Computed values

wurtzite GaN, As_N-H_i, charge +1, Cs symmetry, atom: the defect's H, with 1 N and 1 Ga as neighbours
functional: DFT (r2SCAN)
N-H-Ga angle: 121 °